Calculated properties

transition-state theory with Eckart tunneling on CCSD(T)//ωB97X-D3(BJ) gives the gas-phase ligand exchange GaF3 + SiH2Cl2 → GaClF2 + SiH2ClF (remark: not checked against measurements; overstated, as the saddle lies below the reactants; its basis overbinds saddles with such heavy atoms, so the barrier is probably too low) a log₁₀ of the rate coefficient in cm³ molecule⁻¹ s⁻¹ at 100 °C in the high-pressure limit of -10.7, a log₁₀ of the rate coefficient in cm³ molecule⁻¹ s⁻¹ at 200 °C in the high-pressure limit of -11.4, a log₁₀ of the rate coefficient in cm³ molecule⁻¹ s⁻¹ at 300 °C in the high-pressure limit of -11.9 and a log₁₀ of the rate coefficient in cm³ molecule⁻¹ s⁻¹ at 400 °C in the high-pressure limit of -12.2.
transition-state theory with Eckart tunneling on ωB97M-V//ωB97X-D3(BJ) predicts that the gas-phase protolysis Zn(C2H5)2 + N2H4 → Zn(NH2NH)(C2H5) + C2H6 (remark: this method missed its lab check on rates) has a log₁₀ of the rate coefficient in cm³ molecule⁻¹ s⁻¹ at 100 °C in the high-pressure limit of -27.4, a log₁₀ of the rate coefficient in cm³ molecule⁻¹ s⁻¹ at 200 °C in the high-pressure limit of -24.9, a log₁₀ of the rate coefficient in cm³ molecule⁻¹ s⁻¹ at 300 °C in the high-pressure limit of -23.1 and a log₁₀ of the rate coefficient in cm³ molecule⁻¹ s⁻¹ at 400 °C in the high-pressure limit of -21.7.
transition-state theory with Eckart tunneling on r2SCAN-D4//ωB97X-D3(BJ) (ωB97X-V for some structures) gives the exchange reaction MoF6(g) + AlCl3(g) → MoClF5(g) + AlCl2F(g) (remark: not checked against measurements; overstated, as the saddle lies below the reactants) a log₁₀ of the rate coefficient in cm³ molecule⁻¹ s⁻¹ at 100 °C in the high-pressure limit of -13.9, a log₁₀ of the rate coefficient in cm³ molecule⁻¹ s⁻¹ at 200 °C in the high-pressure limit of -14.0, a log₁₀ of the rate coefficient in cm³ molecule⁻¹ s⁻¹ at 300 °C in the high-pressure limit of -14.0 and a log₁₀ of the rate coefficient in cm³ molecule⁻¹ s⁻¹ at 400 °C in the high-pressure limit of -14.0.
transition-state theory with Eckart tunneling on ωB97M-V//ωB97X-D3(BJ) gives the gas-phase abstraction ScCl3 + H → ScCl2 + HCl (remark: not checked against measurements; in ωB97M-V at 300 °C it's limited by the products' separation, so only an upper bound; overstated, as the saddle lies below the reactants) a log₁₀ of the rate coefficient in cm³ molecule⁻¹ s⁻¹ at 100 °C in the high-pressure limit of -15.5, a log₁₀ of the rate coefficient in cm³ molecule⁻¹ s⁻¹ at 200 °C in the high-pressure limit of -13.9, a log₁₀ of the rate coefficient in cm³ molecule⁻¹ s⁻¹ at 300 °C in the high-pressure limit of -12.8 and a log₁₀ of the rate coefficient in cm³ molecule⁻¹ s⁻¹ at 400 °C in the high-pressure limit of -12.1.
transition-state theory with Eckart tunneling on ωB97M-V//ωB97X-D3(BJ) predicts that the exchange reaction Zn(CH3)2(g) + Si2H6(g) → ZnH(CH3)(g) + CH3SiH2SiH3(g) (remark: not checked against measurements) has a log₁₀ of the rate coefficient in cm³ molecule⁻¹ s⁻¹ at 100 °C in the high-pressure limit of -34.2, a log₁₀ of the rate coefficient in cm³ molecule⁻¹ s⁻¹ at 200 °C in the high-pressure limit of -29.9, a log₁₀ of the rate coefficient in cm³ molecule⁻¹ s⁻¹ at 300 °C in the high-pressure limit of -27.1 and a log₁₀ of the rate coefficient in cm³ molecule⁻¹ s⁻¹ at 400 °C in the high-pressure limit of -25.1.
transition-state theory with Eckart tunneling on ωB97M-V//ωB97X-D3(BJ) predicts that the gas-phase silylation Si(CH3)3(N(CH3)2) + SiH4 → CH3Si(CH3)2SiH3 + HN(CH3)2 (remark: not checked against measurements) has a log₁₀ of the rate coefficient in cm³ molecule⁻¹ s⁻¹ at 100 °C in the high-pressure limit of -40.8, a log₁₀ of the rate coefficient in cm³ molecule⁻¹ s⁻¹ at 200 °C in the high-pressure limit of -35.1, a log₁₀ of the rate coefficient in cm³ molecule⁻¹ s⁻¹ at 300 °C in the high-pressure limit of -31.3 and a log₁₀ of the rate coefficient in cm³ molecule⁻¹ s⁻¹ at 400 °C in the high-pressure limit of -28.6.
transition-state theory with Eckart tunneling on PW6B95-D3(BJ)//ωB97X-D3(BJ) predicts that the gas-phase reaction Al(CH3CH(CH3)O)(CH3)2 + Si(OOH)(OSiH3)3 → Al(OOSi(OSiH3)3)(CH3CH(CH3)O)(CH3) + CH4 (second reactant: a molecular model of a hydroperoxide; surface modeled: silica) (remark: not checked against measurements; another of the model's groups binds in the highest saddle, which may lie too low; overstated, as the saddle lies below the reactants) has a log₁₀ of the rate coefficient in cm³ molecule⁻¹ s⁻¹ at 100 °C in the high-pressure limit of -15.1, a log₁₀ of the rate coefficient in cm³ molecule⁻¹ s⁻¹ at 200 °C in the high-pressure limit of -16.0, a log₁₀ of the rate coefficient in cm³ molecule⁻¹ s⁻¹ at 300 °C in the high-pressure limit of -16.5 and a log₁₀ of the rate coefficient in cm³ molecule⁻¹ s⁻¹ at 400 °C in the high-pressure limit of -16.8.
transition-state theory with Eckart tunneling on CCSD(T)//ωB97X-D3(BJ) gives the addition channel of the gas-phase MoO2Br2 + NH3 reaction leading to Mo(NH2O)(OH)Br2 (remark: not checked against measurements; part of the path wasn't followed, so the barrier may be higher; needs a change of spin, so may be far slower; may be far slower at low pressure; its basis overbinds saddles with such heavy atoms, so the barrier is probably too low) a log₁₀ k∞ at 100 °C (triplet PES, k∞ in cm³ molec⁻¹ s⁻¹) of -58.7, a log₁₀ k∞ at 200 °C (triplet PES, k∞ in cm³ molec⁻¹ s⁻¹) of -49.1, a log₁₀ k∞ at 300 °C (triplet PES, k∞ in cm³ molec⁻¹ s⁻¹) of -42.9 and a log₁₀ k∞ at 400 °C (triplet PES, k∞ in cm³ molec⁻¹ s⁻¹) of -38.5.
transition-state theory with Eckart tunneling on ωB97M-V//ωB97X-D3(BJ) gives the gas-phase conversion of HfF4 to HfF3I via protonolysis by HI with release of HF (remark: this method missed its lab check on rates) a log₁₀ of the rate coefficient in cm³ molecule⁻¹ s⁻¹ at 100 °C in the high-pressure limit of -17.4, a log₁₀ of the rate coefficient in cm³ molecule⁻¹ s⁻¹ at 200 °C in the high-pressure limit of -16.4, a log₁₀ of the rate coefficient in cm³ molecule⁻¹ s⁻¹ at 300 °C in the high-pressure limit of -15.7 and a log₁₀ of the rate coefficient in cm³ molecule⁻¹ s⁻¹ at 400 °C in the high-pressure limit of -15.2.
transition-state theory with Eckart tunneling on ωB97M-V//ωB97X-D3(BJ) gives the gas-phase conversion of Ti(CH3)Cl3 to Ti(SiH3)(CH3)Cl2 via silylation by Si2H6 with release of SiH3Cl (remark: not checked against measurements) a log₁₀ of the rate coefficient in cm³ molecule⁻¹ s⁻¹ at 100 °C in the high-pressure limit of -39.1, a log₁₀ of the rate coefficient in cm³ molecule⁻¹ s⁻¹ at 200 °C in the high-pressure limit of -34.0, a log₁₀ of the rate coefficient in cm³ molecule⁻¹ s⁻¹ at 300 °C in the high-pressure limit of -30.7 and a log₁₀ of the rate coefficient in cm³ molecule⁻¹ s⁻¹ at 400 °C in the high-pressure limit of -28.3.
transition-state theory with Eckart tunneling on ωB97M-V//ωB97X-D3(BJ) predicts that the gas-phase abstraction Ru(EtCp)2 + H → Ru(cyclo[C(CH2CH2)CHCHCHCH])(EtCp) + H2 (remark: not checked against measurements) has a log₁₀ of the rate coefficient in cm³ molecule⁻¹ s⁻¹ at 100 °C in the high-pressure limit of -15.7, a log₁₀ of the rate coefficient in cm³ molecule⁻¹ s⁻¹ at 200 °C in the high-pressure limit of -14.7, a log₁₀ of the rate coefficient in cm³ molecule⁻¹ s⁻¹ at 300 °C in the high-pressure limit of -14.0 and a log₁₀ of the rate coefficient in cm³ molecule⁻¹ s⁻¹ at 400 °C in the high-pressure limit of -13.5.
transition-state theory with Eckart tunneling on r2SCAN-D4//ωB97X-D3(BJ) gives the gas-phase conversion of MoOCl4 to MoOCl3I via protonolysis by HI with release of HCl (remark: the same calculation in ωB97M-V missed its lab check on rates) a log₁₀ of the rate coefficient in cm³ molecule⁻¹ s⁻¹ at 100 °C in the high-pressure limit of -19.9, a log₁₀ of the rate coefficient in cm³ molecule⁻¹ s⁻¹ at 200 °C in the high-pressure limit of -18.5, a log₁₀ of the rate coefficient in cm³ molecule⁻¹ s⁻¹ at 300 °C in the high-pressure limit of -17.5 and a log₁₀ of the rate coefficient in cm³ molecule⁻¹ s⁻¹ at 400 °C in the high-pressure limit of -16.8.
transition-state theory with Eckart tunneling on PW6B95-D3(BJ)//ωB97X-D3(BJ) gives the gas-phase abstraction CuCl + H → Cu + HCl (remark: not checked against measurements; in ωB97M-V at 300 °C it's limited by collisions, so only an upper bound; overstated, as the saddle lies below the reactants) a log₁₀ of the rate coefficient in cm³ molecule⁻¹ s⁻¹ at 100 °C in the high-pressure limit of -8.7, a log₁₀ of the rate coefficient in cm³ molecule⁻¹ s⁻¹ at 200 °C in the high-pressure limit of -8.6, a log₁₀ of the rate coefficient in cm³ molecule⁻¹ s⁻¹ at 300 °C in the high-pressure limit of -8.6 and a log₁₀ of the rate coefficient in cm³ molecule⁻¹ s⁻¹ at 400 °C in the high-pressure limit of -8.5.
transition-state theory with Eckart tunneling on PBE0-D3(BJ)//ωB97X-D3(BJ) gives the gas-phase reaction Ru(C2H5)Cp(CO)2 + Si(OH)(CH3)(OSiH3)2 → Ru(OSi(CH3)(OSiH3)2)Cp(CO)2 + C2H6 (second reactant: a molecular model of a silanol beside a methyl; surface modeled: a low-k organosilicate) (remark: not checked against measurements) a log₁₀ of the rate coefficient in cm³ molecule⁻¹ s⁻¹ at 100 °C in the high-pressure limit of -47.5, a log₁₀ of the rate coefficient in cm³ molecule⁻¹ s⁻¹ at 200 °C in the high-pressure limit of -41.1, a log₁₀ of the rate coefficient in cm³ molecule⁻¹ s⁻¹ at 300 °C in the high-pressure limit of -36.9 and a log₁₀ of the rate coefficient in cm³ molecule⁻¹ s⁻¹ at 400 °C in the high-pressure limit of -34.0.
transition-state theory with Eckart tunneling on PBE0-D3(BJ)//ωB97X-D3(BJ) gives the gas-phase reaction Mo(cyclo[CH2CHCHCHCHCHCH])(CO)2 + SiH3NHSiH3 → MoH(cyclo[CH2CHCHCHCHCHCH])(N(SiH3)2)(CO)2 (second reactant: a molecular model of an imide bridge; surface modeled: silicon nitride) (remark: not checked against measurements) a log₁₀ of the rate coefficient in cm³ molecule⁻¹ s⁻¹ at 100 °C in the high-pressure limit of -15.3, a log₁₀ of the rate coefficient in cm³ molecule⁻¹ s⁻¹ at 200 °C in the high-pressure limit of -15.4, a log₁₀ of the rate coefficient in cm³ molecule⁻¹ s⁻¹ at 300 °C in the high-pressure limit of -15.5 and a log₁₀ of the rate coefficient in cm³ molecule⁻¹ s⁻¹ at 400 °C in the high-pressure limit of -15.5.
transition-state theory with Eckart tunneling on r2SCAN-D4//ωB97X-D3(BJ) gives the gas-phase reaction HfCpCl3 + cyclo[OSiH2OSiH2] → Hf(OSiH2OSiH2Cl)CpCl2 (second reactant: a molecular model of a siloxane ring of two Si; surface modeled: silica) (remark: not checked against measurements; overstated, as the saddle lies below the reactants) a log₁₀ of the rate coefficient in cm³ molecule⁻¹ s⁻¹ at 100 °C in the high-pressure limit of -11.3, a log₁₀ of the rate coefficient in cm³ molecule⁻¹ s⁻¹ at 200 °C in the high-pressure limit of -12.2, a log₁₀ of the rate coefficient in cm³ molecule⁻¹ s⁻¹ at 300 °C in the high-pressure limit of -12.8 and a log₁₀ of the rate coefficient in cm³ molecule⁻¹ s⁻¹ at 400 °C in the high-pressure limit of -13.1.
transition-state theory with Eckart tunneling on r2SCAN-D4//ωB97X-D3(BJ) predicts that the gas-phase oxidative addition of HI to PtCl2(CO) to form PtHCl2I(CO) (remark: the same calculation in ωB97M-V missed its lab check on rates; overstated, as the saddle lies below the reactants; may be far slower at low pressure) has a log₁₀ of the rate coefficient in cm³ molecule⁻¹ s⁻¹ at 100 °C in the high-pressure limit of -9.6, a log₁₀ of the rate coefficient in cm³ molecule⁻¹ s⁻¹ at 200 °C in the high-pressure limit of -9.7, a log₁₀ of the rate coefficient in cm³ molecule⁻¹ s⁻¹ at 300 °C in the high-pressure limit of -9.9 and a log₁₀ of the rate coefficient in cm³ molecule⁻¹ s⁻¹ at 400 °C in the high-pressure limit of -10.3.
transition-state theory with Eckart tunneling on CCSD(T)//ωB97X-D3(BJ) gives the gas-phase silylation Al(CH3)2Cl + SiH2Cl2 → Al(SiHCl2)(CH3)Cl + CH4 (remark: not checked against measurements) a log₁₀ of the rate coefficient in cm³ molecule⁻¹ s⁻¹ at 100 °C in the high-pressure limit of -35.3, a log₁₀ of the rate coefficient in cm³ molecule⁻¹ s⁻¹ at 200 °C in the high-pressure limit of -31.0, a log₁₀ of the rate coefficient in cm³ molecule⁻¹ s⁻¹ at 300 °C in the high-pressure limit of -28.2 and a log₁₀ of the rate coefficient in cm³ molecule⁻¹ s⁻¹ at 400 °C in the high-pressure limit of -26.1.
transition-state theory with Eckart tunneling on PW6B95-D3(BJ)//ωB97X-D3(BJ) gives the gas-phase abstraction Sc(MeCp)3 + H → Sc(cyclo[C(CH2)CHCHCHCH])(MeCp)2 + H2 (remark: not checked against measurements) a log₁₀ of the rate coefficient in cm³ molecule⁻¹ s⁻¹ at 100 °C in the high-pressure limit of -12.5, a log₁₀ of the rate coefficient in cm³ molecule⁻¹ s⁻¹ at 200 °C in the high-pressure limit of -12.2, a log₁₀ of the rate coefficient in cm³ molecule⁻¹ s⁻¹ at 300 °C in the high-pressure limit of -11.9 and a log₁₀ of the rate coefficient in cm³ molecule⁻¹ s⁻¹ at 400 °C in the high-pressure limit of -11.7.
transition-state theory with Eckart tunneling on CCSD(T)//ωB97X-D3(BJ) predicts that the gas-phase oxidative addition Mo(CO)5 + SiH4 → MoH(SiH3)(CO)5 (remark: the same calculation in ωB97M-V missed its lab check on rates; a far lower saddle may exist; may be far slower at low pressure; its basis overbinds saddles with such heavy atoms, so the barrier is probably too low) has a log₁₀ of the rate coefficient in cm³ molecule⁻¹ s⁻¹ at 100 °C in the high-pressure limit of -16.9, a log₁₀ of the rate coefficient in cm³ molecule⁻¹ s⁻¹ at 200 °C in the high-pressure limit of -16.0, a log₁₀ of the rate coefficient in cm³ molecule⁻¹ s⁻¹ at 300 °C in the high-pressure limit of -15.4 and a log₁₀ of the rate coefficient in cm³ molecule⁻¹ s⁻¹ at 400 °C in the high-pressure limit of -14.9.
transition-state theory with Eckart tunneling on PBE0-D3(BJ)//ωB97X-D3(BJ) predicts that the gas-phase reaction MoOF4 + SiH(OSiH3)3 → MoH(OSi(OSiH3)3)F4 (second reactant: a molecular model of a hydride; surface modeled: silica) (remark: not checked against measurements) has a log₁₀ of the rate coefficient in cm³ molecule⁻¹ s⁻¹ at 100 °C in the high-pressure limit of -31.6, a log₁₀ of the rate coefficient in cm³ molecule⁻¹ s⁻¹ at 200 °C in the high-pressure limit of -28.2, a log₁₀ of the rate coefficient in cm³ molecule⁻¹ s⁻¹ at 300 °C in the high-pressure limit of -25.9 and a log₁₀ of the rate coefficient in cm³ molecule⁻¹ s⁻¹ at 400 °C in the high-pressure limit of -24.3.
transition-state theory with Eckart tunneling on ωB97M-V//ωB97X-D3(BJ) gives the gas-phase abstraction SiH2I2 + CH3 → SiHI2 + CH4 a log₁₀ of the rate coefficient in cm³ molecule⁻¹ s⁻¹ at 100 °C in the high-pressure limit of -14.8, a log₁₀ of the rate coefficient in cm³ molecule⁻¹ s⁻¹ at 200 °C in the high-pressure limit of -14.3, a log₁₀ of the rate coefficient in cm³ molecule⁻¹ s⁻¹ at 300 °C in the high-pressure limit of -13.9 and a log₁₀ of the rate coefficient in cm³ molecule⁻¹ s⁻¹ at 400 °C in the high-pressure limit of -13.6.
transition-state theory with Eckart tunneling on CCSD(T)//ωB97X-D3(BJ) gives the gas-phase ligand exchange HfF4 + SiH2Cl2 → HfClF3 + SiH2ClF (remark: not checked against measurements; its basis overbinds saddles with such heavy atoms, so the barrier is probably too low) a log₁₀ of the rate coefficient in cm³ molecule⁻¹ s⁻¹ at 100 °C in the high-pressure limit of -18.6, a log₁₀ of the rate coefficient in cm³ molecule⁻¹ s⁻¹ at 200 °C in the high-pressure limit of -17.7, a log₁₀ of the rate coefficient in cm³ molecule⁻¹ s⁻¹ at 300 °C in the high-pressure limit of -17.1 and a log₁₀ of the rate coefficient in cm³ molecule⁻¹ s⁻¹ at 400 °C in the high-pressure limit of -16.6.
transition-state theory with Eckart tunneling on PBE0-D3(BJ)//ωB97X-D3(BJ) gives the gas-phase protolysis Ir(MeCp)(cod) + HI → Ir(cod)I + MeCpH (MeCpH: 1-methylcyclopentadiene, cod: 1,5-cyclooctadiene) (remark: the same calculation in ωB97M-V missed its lab check on rates) a log₁₀ of the rate coefficient in cm³ molecule⁻¹ s⁻¹ at 100 °C in the high-pressure limit of -21.5, a log₁₀ of the rate coefficient in cm³ molecule⁻¹ s⁻¹ at 200 °C in the high-pressure limit of -20.0, a log₁₀ of the rate coefficient in cm³ molecule⁻¹ s⁻¹ at 300 °C in the high-pressure limit of -19.0 and a log₁₀ of the rate coefficient in cm³ molecule⁻¹ s⁻¹ at 400 °C in the high-pressure limit of -18.2.
transition-state theory with Eckart tunneling on ωB97M-V//ωB97X-D3(BJ) gives the homogeneous gas reaction SiBr4 + SiH3 → SiBr3 + SiH3Br (abstraction route) a log₁₀ of the rate coefficient in cm³ molecule⁻¹ s⁻¹ at 100 °C in the high-pressure limit of -18.1, a log₁₀ of the rate coefficient in cm³ molecule⁻¹ s⁻¹ at 200 °C in the high-pressure limit of -17.1, a log₁₀ of the rate coefficient in cm³ molecule⁻¹ s⁻¹ at 300 °C in the high-pressure limit of -16.3 and a log₁₀ of the rate coefficient in cm³ molecule⁻¹ s⁻¹ at 400 °C in the high-pressure limit of -15.8.
transition-state theory with Eckart tunneling on ωB97M-V//ωB97X-D3(BJ) predicts that the exchange reaction WF6(g) + AlCl3(g) → WClF5(g) + AlCl2F(g) (remark: not checked against measurements; a lower saddle may exist) has a log₁₀ of the rate coefficient in cm³ molecule⁻¹ s⁻¹ at 100 °C in the high-pressure limit of -20.4, a log₁₀ of the rate coefficient in cm³ molecule⁻¹ s⁻¹ at 200 °C in the high-pressure limit of -19.3, a log₁₀ of the rate coefficient in cm³ molecule⁻¹ s⁻¹ at 300 °C in the high-pressure limit of -18.5 and a log₁₀ of the rate coefficient in cm³ molecule⁻¹ s⁻¹ at 400 °C in the high-pressure limit of -17.9.
transition-state theory with Eckart tunneling on r2SCAN-D4//ωB97X-D3(BJ) predicts that the gas-phase ligand exchange Ru(C2H5)Cp(CO)2 + AlH(CH3)2 → RuHCp(CO)2 + Al(C2H5)(CH3)2 (remark: not checked against measurements) has a log₁₀ of the rate coefficient in cm³ molecule⁻¹ s⁻¹ at 100 °C in the high-pressure limit of -30.3, a log₁₀ of the rate coefficient in cm³ molecule⁻¹ s⁻¹ at 200 °C in the high-pressure limit of -27.2, a log₁₀ of the rate coefficient in cm³ molecule⁻¹ s⁻¹ at 300 °C in the high-pressure limit of -25.2 and a log₁₀ of the rate coefficient in cm³ molecule⁻¹ s⁻¹ at 400 °C in the high-pressure limit of -23.7.
transition-state theory with Eckart tunneling on CCSD(T)//ωB97X-D3(BJ) gives the gas-phase conversion of SiH(CH3)3 to SiH(CH3)2(OCHO) via protonolysis by HCOOH with release of CH4 (remark: the same calculation in ωB97M-V missed its lab check on rates) a log₁₀ of the rate coefficient in cm³ molecule⁻¹ s⁻¹ at 100 °C in the high-pressure limit of -38.0, a log₁₀ of the rate coefficient in cm³ molecule⁻¹ s⁻¹ at 200 °C in the high-pressure limit of -33.2, a log₁₀ of the rate coefficient in cm³ molecule⁻¹ s⁻¹ at 300 °C in the high-pressure limit of -30.0 and a log₁₀ of the rate coefficient in cm³ molecule⁻¹ s⁻¹ at 400 °C in the high-pressure limit of -27.7.
transition-state theory with Eckart tunneling on ωB97M-V//ωB97X-D3(BJ) predicts that the gas-phase protolysis Ir(acac)(CO)2 + HCl → IrCl(CO)2 + Hacac (Hacac: acetylacetone (enol), acac: acetylacetonate) (remark: this method missed its lab check on rates) has a log₁₀ of the rate coefficient in cm³ molecule⁻¹ s⁻¹ at 100 °C in the high-pressure limit of -23.0, a log₁₀ of the rate coefficient in cm³ molecule⁻¹ s⁻¹ at 200 °C in the high-pressure limit of -20.9, a log₁₀ of the rate coefficient in cm³ molecule⁻¹ s⁻¹ at 300 °C in the high-pressure limit of -19.5 and a log₁₀ of the rate coefficient in cm³ molecule⁻¹ s⁻¹ at 400 °C in the high-pressure limit of -18.5.
transition-state theory with Eckart tunneling on ωB97M-V//ωB97X-D3(BJ) predicts that the gas-phase reaction Hf(N(CH3)2)3Cp + Si(NH2)4 → Hf(NHSi(NH2)3)(N(CH3)2)3 + CpH (second reactant: a molecular model of an amino group; surface modeled: silicon nitride) (remark: not checked against measurements; another of the model's groups binds in the highest saddle, which may lie too low) has a log₁₀ of the rate coefficient in cm³ molecule⁻¹ s⁻¹ at 100 °C in the high-pressure limit of -26.1, a log₁₀ of the rate coefficient in cm³ molecule⁻¹ s⁻¹ at 200 °C in the high-pressure limit of -24.2, a log₁₀ of the rate coefficient in cm³ molecule⁻¹ s⁻¹ at 300 °C in the high-pressure limit of -22.8 and a log₁₀ of the rate coefficient in cm³ molecule⁻¹ s⁻¹ at 400 °C in the high-pressure limit of -21.9.
transition-state theory with Eckart tunneling on PW6B95-D3(BJ)//ωB97X-D3(BJ) predicts that the gas-phase reaction HfCpCl3 + SiH3OSiOSiH3 → Hf(SiCl(OSiH3)2)CpCl2 (second reactant: a molecular model of a twofold Si, which is a silylene; surface modeled: silica) (remark: not checked against measurements; another of the model's groups binds in the highest saddle, which may lie too low; overstated, as the saddle lies below the reactants) has a log₁₀ of the rate coefficient in cm³ molecule⁻¹ s⁻¹ at 100 °C in the high-pressure limit of -11.7, a log₁₀ of the rate coefficient in cm³ molecule⁻¹ s⁻¹ at 200 °C in the high-pressure limit of -12.9, a log₁₀ of the rate coefficient in cm³ molecule⁻¹ s⁻¹ at 300 °C in the high-pressure limit of -13.7 and a log₁₀ of the rate coefficient in cm³ molecule⁻¹ s⁻¹ at 400 °C in the high-pressure limit of -14.2.
transition-state theory with Eckart tunneling on PW6B95-D3(BJ)//ωB97X-D3(BJ) gives the gas-phase addition of SiH4 to Nb((CH3)3CN)(N(CH3)2)3 to give Nb((CH3)3CNH)(N(CH3)2)3(SiH3) (with SiH4 as the second reactant) (remark: not checked against measurements; may be far slower at low pressure) a log₁₀ of the rate coefficient in cm³ molecule⁻¹ s⁻¹ at 100 °C in the high-pressure limit of -29.7, a log₁₀ of the rate coefficient in cm³ molecule⁻¹ s⁻¹ at 200 °C in the high-pressure limit of -26.2, a log₁₀ of the rate coefficient in cm³ molecule⁻¹ s⁻¹ at 300 °C in the high-pressure limit of -23.9 and a log₁₀ of the rate coefficient in cm³ molecule⁻¹ s⁻¹ at 400 °C in the high-pressure limit of -22.2.